DFT results

WMoSe$_{4}$(0001) slab (P$\bar{6}$m2, #187), outermost layer Se, subsurface W, from the bulk band edges
functional: HSE06
electron affinity (EA): 3.84 eV

nowackiite (Cu$_{6}$Zn$_{3}$As$_{4}$S$_{12}$), Al$_{Zn}$ defect
functional: r2SCAN with HSE06 band edges
remark: further charges may be stable
ε(−1/+1) − E$_{v}$: 0.92 eV
E$_{c}$ − ε(−1/+1): 0.72 eV

C$_{8}$H$_{12}$MgN$_{2}$O$_{8}$(010) slab (P2$_{1}$/c, #14), outermost layer O (out of CO), subsurface O, half a plane of H, C (out of CO), 2 C, 2 H, CH$_{3}$ON, MgO$_{2}$, CH$_{3}$ON, 2 H, 2 C, CO, O, 2 H, O, CO and 2 C
functional: r2SCAN+rVV10
filled surface-state level above E$_{v}$: 0.84 eV
direction-averaged surface stress (tensile positive): -0.9 N/m

Ag2Pd(NO2)4 (P21/c), (010) surface, ending in Ag over O (out of NO2), O, NO (out of NO2), N, O and Pd
functional: r2SCAN
surface energy γ: 0.30 J m⁻²

Sr$_{3}$BN$_{3}$ (P4/mmm, #123), V$_{N}$ defect, on the 1c site with fractional coordinates (0.5, 0.5, 0)
functional: HSE06
remark: further charges may be stable
ε(+1/+2) − E$_{v}$: 0.82 eV
E$_{c}$ − ε(+1/+2): 0.51 eV
donor ionization energy (0/+1): 0.01 eV

delafossite CuInO2 (R-3m), (01-15) surface, ending in half a plane of Cu over InO2, from the bulk band edges
functional: r2SCAN
electron affinity (EA): 4.09 eV

monoclinic hafnium oxide, V$_{Hf}$-Li$_{i}$ complex
functional: HSE06
remark: the atom fills the vacancy; v_Hf(-4) may not be converged
binding energy for E$_{F}$ at midgap (energy released on pairing): 3.91 eV

ZnGaON (Pca2$_{1}$, #29), Ni$_{Zn}$ defect
functional: r2SCAN with HSE06 band edges
remark: further charges may be stable
ε(0/+1) − E$_{v}$: 0.99 eV
donor ionization energy (0/+1): 1.69 eV

YPd$_{2}$Ge$_{2}$ (I4/mmm, #139)
functional: r2SCAN
formation enthalpy: -0.84 eV per atom

Ba3ZnPtO6 (R-3c), N on O's site
functional: r2SCAN with HSE06 band edges
unpaired-electron count n$_{unp}$ at a net charge of +1: 2
unpaired-electron count n$_{unp}$ at a net charge of 0: 1
unpaired-electron count n$_{unp}$ at a net charge of -1: 0.00

Laves phase Mg$_{2}$Cu$_{3}$Si, dilute As dopant
functional: r2SCAN
remark: it replaces Si; with a chemical potential of -0.85 eV for the replaced atom
solution energy E$_{sol}$ (elemental solute reference): -0.77 eV

WZ indium phosphide, excess electron self-trapped as a small polaron
functional: r2SCAN+rVV10
remark: no self-trapped carrier was found
energy gain upon self-trapping: 0.00 eV